polar o-phase (Pca21) Hf0.5Zr0.5O2 (001) film with 6 layers of metal ions and vacuum on both sides, polar axis: c, cation order: alternating Hf/Zr planes, in-plane lattice: relaxed, areas: as cut, adsorbates: none, face labels: by as-cut polarization by r²SCAN+rVV10 (remark: not checked against measurements; the film left that phase as it relaxed, and what it became depends on the search) -> lower principal in-plane strain from the bulk's lattice (positive if tensile) -7.46 %, higher principal in-plane strain from the bulk's lattice (positive if tensile) 6.77 %, energy gained by relaxing the in-plane lattice 168.2 meV per cation
free-standing (001) slab of monoclinic (P21/c) HfO2 with 4 cation layers, equilibrium in-plane lattice, per-area values based on the as-cut area, adsorbate-free by r²SCAN+rVV10 (remark: not checked against measurements; the film left that phase as it relaxed, and what it became depends on the search) -> lower principal in-plane strain from the bulk's lattice (positive if tensile) -8.52 %, higher principal in-plane strain from the bulk's lattice (positive if tensile) 6.68 %, energy gained by relaxing the in-plane lattice 246.8 meV per cation